Calculated properties

At the r2SCAN meta-GGA level, PtRu₃SiGe₃ (Pm) shows a N(E) within ~0.2 eV of EF of 0.441 states/eV per atom. At the GGA-PBE level, InGaO₃ (R32) ((112̄0) biaxial strain, ε = -1%) shows a strain energy Es of 2.162 meV per atom and a mean in-plane stress σ∥ (positive = tensile) of -2.756 GPa.